Simulation summary

| formula | space group | functional | harmonic mean of the directional hole effective masses [mₑ] |
|---|---|---|---|
| KAg₂VO₄ | I-42m, No. 121 | TASK | 1.329 |
| Ge₃C₅ | Cm, No. 8 | AM05 | 0.470 |